Computed values

According to r2SCAN meta-GGA, a neutral Rb interstitial in RbAgSiF6 in P312 (27-atom cell, from the pure elements) has a defect formation energy of -0.70 eV.
At the DFT (PBEsol) level, the neutral B_{i} defect in cubic RhPd7 in Fm-3m, no. 225 (32-atom supercell, Rh-rich conditions) shows a defect formation energy of -0.99 eV.
At the SCAN level, a neutral Na interstitial in Na2Te3Mo3O16 in C2 (24-atom cell, from the pure elements) (remark: doubtful: it includes the strain energy of another functional's geometry) shows a defect formation energy of -0.97 eV.
At the DFT (PBEsol) level, the neutral v_{Te} defect (4-fold site) in orthorhombic RbTbCdTe3 in Cmcm, no. 63 (36-atom simulation cell, with respect to the elemental phases) (remark: not the ground state) shows a defect formation energy of 2.26 eV.
According to r2SCAN+rVV10, the neutral v_{Te} defect (site 1 of 6) in rhombohedral Mg2Zn5STe6 in R3m, no. 160 (42-atom simulation cell, with respect to the elemental phases) (remark: doubtful: it includes the strain energy of another functional's geometry) has a defect formation energy of 3.21 eV.
According to r2SCAN-L, a neutral Sc vacancy in ScHfPtPd in F-43m (32-atom cell, from the pure elements) (remark: doubtful: it includes the strain energy of another functional's geometry) has a defect formation energy of 1.80 eV.
At the MACE-MPA-0 (machine-learned potential) level, the neutral Ti_{Au} defect in tetragonal Ti3Ru2Au in P4/mmm, no. 123 (24-atom simulation cell, with respect to the elemental phases) shows a defect formation energy of 0.55 eV.
According to HSE06 hybrid DFT, the neutral v_{Zn} defect (site 3 of 3) in orthorhombic MgCd2Zn3Te6 in Pmm2, no. 25 (24-atom simulation cell, with respect to the elemental phases) (remark: doubtful: it includes the strain energy of another functional's geometry) has a defect formation energy of 3.38 eV.
According to HSE06 hybrid DFT, a neutral Sr vacancy in SrAl2Te4 in I422 (28-atom cell, from the pure elements) (remark: doubtful: it includes the strain energy of another functional's geometry) has a defect formation energy of 6.20 eV.
According to TM, the neutral v_{Ge} defect (site 5 of 5) in trigonal SnGe11 in P31m, no. 157 (36-atom supercell, Ge-rich conditions) (remark: doubtful: it includes the strain energy of another functional's geometry) has a defect formation energy of 2.40 eV.
According to r2SCAN+SOC, a neutral S vacancy (site 3 of 5) in Pb7S5SeTe in Imm2 (28-atom cell, from the pure elements) (remark: doubtful: it includes the strain energy of another functional's geometry) has a defect formation energy of 1.85 eV.
At the rVV10 level, a neutral Re-on-S antisite (site 4 of 4) in W2VReS8 in Imm2 (24-atom cell, from the pure elements) shows a defect formation energy of 5.91 eV.
At the DFT (PBEsol) level, the neutral B_{i} defect in tetragonal Ca2Ir3PdGe4 in P-4m2, no. 115 (30-atom simulation cell, with respect to the elemental phases) shows a defect formation energy of 1.09 eV.
According to HSE06 hybrid DFT, a neutral Ge-on-Si antisite in CaIr2SiGe in P4/nmm (30-atom cell, from the pure elements) (remark: doubtful: it includes the strain energy of another functional's geometry) has a defect formation energy of 0.73 eV.
According to MACE-MPA-0 (machine-learned potential), the neutral v_{P} defect (9-fold site) in hexagonal FeCo6P4 in P-6m2, no. 187 (33-atom simulation cell, with respect to the elemental phases) (remark: not the ground state) has a defect formation energy of 3.53 eV.
According to DFT (PBEsol), the neutral Sn_{Si} defect (site 2 of 3) in monoclinic ordered Sn0.25Si0.75 in C2/m, no. 12 (32-atom supercell, Si-rich conditions) has a defect formation energy of -0.35 eV.